Calculated properties

formula	space group	case	method	remark	result
4H-SiC	-	beryllium-on-silicon substitution complexed with a vanadium-on-silicon substitution, ground-state structure at each charge state q	hybrid DFT (HSE06)	not checked against measurements	ΔE_f (q = -1, E_F = E_VBM) at a hydrostatic volume change ΔV/V_0 = -1.5% 14 meV; ΔE_f (q = -1, E_F = E_VBM) at a hydrostatic volume change ΔV/V_0 = +1.5% -20 meV; strain-induced shift in formation energy under -2% in-plane biaxial strain on (001), q = -1, E_F = E_VBM 8 meV; strain-induced shift in formation energy under +2% in-plane biaxial strain on (001), q = -1, E_F = E_VBM -263 meV; E_form(ε = -1%) − E_form(ε = 0), uniaxial σ ∥ [100], q = -1, E_F = E_V, lowest-energy orientation -57 meV; E_form(ε = +1%) − E_form(ε = 0), uniaxial σ ∥ [100], q = -1, E_F = E_V, lowest-energy orientation -88 meV
a 5-atom Mn cluster on a free monolayer of MoS2, with one top S in 16 missing	-	unreacted with the surface	r²SCAN+rVV10	this method missed its lab check; rests on an intact structure that is metastable against reacting with the surface; the flat form isn't level	heaped or upright minus flat-lying energy difference 0.04 eV
amorphous HfO₂ with 6.7 OH groups/nm²	-	C atom (bonded to 3 H and N; one of 10 alike) of intact adsorbed Ta(NMe2)5, 0.84 nm⁻² coverage	HSE06 ΔSCF on r²SCAN+rVV10 geometries	not checked against measurements; one small patch, and a learned potential made the glass; a bond of the surface opens	C 1s binding energy shift with respect to C bonded to 3 H and N in gaseous pentakis(dimethylamido)tantalum -0.61 eV
amorphous In-Ga oxide (In:Ga = 1:5)	-	O atom (neighbours Ga at 1.87 Å (which has 4 O), Ga at 1.90 Å (5 O), Ga at 2.15 Å (3 O); 3.08 Å from the defect) at an O vacancy holding one H (charge -1; as H on metal; the missing O was bonded to 3 Ga; nearest metals Ga at 1.8 Å, Ga at 1.8 Å, Ga at 2.0 Å, Ga at 3.3 Å and Ga at 3.6 Å)	DFT (r2SCAN)	not checked against measurements; a learned potential made the glass; metals trap two of the electrons, and in HSE06 such forms are almost never as stable as charge +1; without the cell's charged background, about 0.2 eV higher per unit of positive charge; with the core hole its sign may differ	initial-state contribution to the O 1s binding energy shift from the average over O atoms in the defect-free film 0.17 eV; O 1s binding energy shift without final-state effects, relative to the same atom in the absence of the defect -0.43 eV
gaseous AsH2(NHMe)	-	name: (methylamino)arsine	G0W0@ωB97X-D3(BJ)//ωB97X-D3(BJ)	-	ionization energy of occupied level 7, counted from the highest, degenerate levels grouped 16.1 eV; ionization energy of occupied level 8, counted from the highest, degenerate levels grouped 20.0 eV
reaction AlH(CH3)2* → AlH(CH3)* + CH3* on Al-terminated γ-TiAl(110) precovered with 8.8 Cl per nm²	-	in-plane cell area 1.37 nm²	r²SCAN+rVV10//rev-vdW-DF2	the same calculation in rev-vdW-DF2 missed its lab check on clean surfaces' barriers; the layer has a lower arrangement that the search missed; the surface itself rearranges; counts from the reactant's rearranged layer; the top may be too high, as its layer is in a higher form than the reactant's; the search may have missed a lower arrangement of the layer; may include a further rebuilding of the surface; the layer is metastable; the slab's lower magnetic state isn't used; it binds differently on the clean surface; the clean surface's value is doubtful	transition-state destabilization relative to the clean surface, both energies referenced to the gas (positive = less stable) 0.23 eV
IrO₂	P4₂/mnm	silver interstitial defect	DFT (r2SCAN)	-	Bader charge on Ag 0.71 e; atomic magnetic moment of silver 0 μ_B; defect relaxation volume 13.0 Å3; shortest Ag-O interatomic distance 2.16 Å; shortest Ag-Ir interatomic distance 2.53 Å
Al(CH₃)₃ on CH₃O-covered, Al-terminated Al₃Ta(110) (CH₃O coverage 8.6 nm⁻²)	-	in-plane cell area 1.4 nm²	optB88-vdW//rev-vdW-DF2	the layer has a lower arrangement that the search missed; a rough estimate, and no saddle; the path's top lies elsewhere	adlayer penetration energy, referenced to the gas-phase molecule 1.86 eV
amorphous InGaZnO₄ with 6.9 OH/nm²	-	band of the Ga-O stretch of OH bonded to Ga (the lower in wavenumber of 2 such; one mode per cell) at the reacting site before the step O-H* + O-ZnEt* → (O)2Zn* + C2H6 (earlier: ZnEt2 binds at O-H and loses Et as C2H6), in-plane cell area of 1.2 nm²	DFT-PBEsol	one small patch, and a learned potential made the glass	d_avg of the bonds involved in the stretching mode 1.829 Å
β-Si3N4	P63/m	Hf on Si's site next to Mg on Si's site, net spin 1 μB at charge -1 and 0 μB at charge -2	HISS	such values missed their lab check	relaxation energy in charge state -1, from the equilibrium geometry of charge state -2 0.90 eV; Huang–Rhys factor in charge state -1, starting from the geometry of charge state -2 15; effective harmonic phonon energy of the q = -1 potential energy curve in the -1/-2 configuration coordinate diagram 51 meV; relaxation energy in charge state -2, from the equilibrium geometry of charge state -1 0.97 eV; Huang–Rhys factor in charge state -2, starting from the geometry of charge state -1 15; effective harmonic phonon energy of the q = -2 potential energy curve in the -1/-2 configuration coordinate diagram 57 meV
step 1,5-COD* → cyclo[CCH₂CH₂CHCHCH₂CH₂CH]* + H* at Ir(100)	-	cod: 1,5-cyclooctadiene	harmonic transition-state theory on r²SCAN+rVV10//rev-vdW-DF2	the same calculation in rev-vdW-DF2 missed its lab check on barriers	decadic logarithm of the forward rate coefficient in s⁻¹ at 200 °C 9.4; decadic logarithm of the forward rate coefficient in s⁻¹ at 300 °C 10.1; decadic logarithm of the forward rate coefficient in s⁻¹ at 400 °C 10.6; lg(k_rev/s⁻¹) at 300 °C, site-normalised, unit coverages 5.0; log10 of the fraction of gas-phase collisions with the surface that lead to reaction at 300 °C 0.0
H interstitial in amorphous In-Sb-O (In:Sb = 5:1)	-	averaged over sites	DD-PBE0	a learned potential made the glass; not checked against measurements	thermodynamic transition level (+1/-1) below E_C (only the hydride considered at q = -1) -1.16 eV
fluorinated α-Al₂O₃(0001), θ(F) = 10.2 nm⁻²	-	reaction Al* + F* + CF3COOH(g) → Al(CF3COO)* + HF(g) at a top Al atom (originally bonded to 3 F and 3 O), 1.37 nm² supercell with the surface rebuilt	ωB97M-V//r²SCAN+rVV10	not checked against measurements; the surface has many rebuilt forms, and lower ones may exist	reaction energy of the ligand's uptake -1.02 eV
a-Al₃O₃N	-	one N2 molecule, at one cell's bottleneck, in a ring of 6 Al, 1 N and 5 O atoms, centred 0.91 Å from the nearest atom of the undisturbed glass, closest contact N to Al 2.17 Å	r²SCAN+rVV10	not checked against measurements; a learned potential made the glass; bonds of the glass change; for the intact gas, which may also react with the glass	energy barrier for permeation from the gas phase to the highest saddle point on the most favourable path through the glass 4.91 eV; diffusion energy barrier ΔE_diff (top of the easiest pathway through the glass, with the lowest-energy site as zero) 3.15 eV; zero-point contribution to the permeation barrier 0.08 eV
bulk MnCl2	R-3m	etch reaction MnCl2(s) + THF(g) → MnCl2(THF)(g)	HSE06-D3(BJ)//r²SCAN+rVV10	only r2SCAN+rVV10 has a lab check's verdict	net reaction energy per atom removed 1.41 eV
aqueous cleavage of the Si-O bond of Si(OH)F2-OH by F⁻ with NH4⁺	-	associative mechanism, 3 additional explicit waters, preformed etchant complex at 1 mol/L	PBE0-D3(BJ)/SMD//B3LYP-D4	this method missed its lab check	maximum Gibbs energy rise from the reactants or any minimum to a later transition state at 25 °C 50.2 kJ/mol; log10 of the Eyring rate constant per bond (s⁻¹) at 25 °C and 1 M preassociated etchant 4.0